Computed values

We ran r2SCAN on monoclinic Ag5Cu in C2/m, No. 12 and found that its interband ε2 (0.5 eV) is 22, its interband ε2 (0.75 eV) is 4.8, its interband ε2 (1 eV) is 1.8, its interband ε2 (1.25 eV) is 0.81, its interband ε2 (1.5 eV) is 0.44 and its interband ε2 (2 eV) is 0.48. We ran r2SCAN on LaRhGe3 in I4mm and found that its interband ε2 (3 eV) is 17 and its interband ε2 (5 eV) is 9.8. We ran r2SCAN on orthorhombic Sn2GaPd3 in Cmcm, No. 63 and found that its interband ε2 (0.5 eV) is 60, its interband ε2 (0.75 eV) is 52, its interband ε2 (1 eV) is 30, its interband ε2 (1.25 eV) is 21, its interband ε2 (1.5 eV) is 22 and its interband ε2 (2 eV) is 12. We ran r2SCAN on trigonal RhLaTe in P3m1, No. 156 and found that its interband ε2 (3 eV) is 12 and its interband ε2 (5 eV) is 9.1. When tetragonal Sn8Pd3Mg4 in P-4m2, No. 115 is calculated with r2SCAN, the interband ε2 (0.5 eV) is 142, the interband ε2 (0.75 eV) is 71, the interband ε2 (1 eV) is 46, the interband ε2 (1.25 eV) is 30, the interband ε2 (1.5 eV) is 33 and the interband ε2 (2 eV) is 24. We ran r2SCAN on tetragonal CuRuSc2 in P4/mmm, No. 123 and found that its interband ε2 (3 eV) is 12 and its interband ε2 (5 eV) is 9.0. We ran r2SCAN on Sc3Pt4In4 in Immm and found that its interband ε2 (3 eV) is 11 and its interband ε2 (5 eV) is 8.7. We ran r2SCAN on tetragonal Zn2Ir in P4/mmm, No. 123 and found that its interband ε2 (3 eV) is 3.3 and its interband ε2 (5 eV) is 11.